Calculated properties

DFT (PBEsol) gives NpPt [Cmcm, #63] a lowest optical phonon at the zone centre (negative if imaginary) of 51.10 cm⁻¹.